Simulation summary

MgMoN2 (#194), (10-10) face / GGA-PBEsol / γ_surf: 2.72 J m-2
Bi12SnO20 (#197), Fe_Sn / the study of a defect in HSE06 (with r2SCAN's lattice and size correction) / donor level below the CBM (HSE06): 2.78 eV / acceptor transition level of the defect above the valence band maximum (HSE06): 0.84 eV / deepest defect energy level above the VBM or below the CBM, whichever is closer (DFT-HSE06): 0.84 eV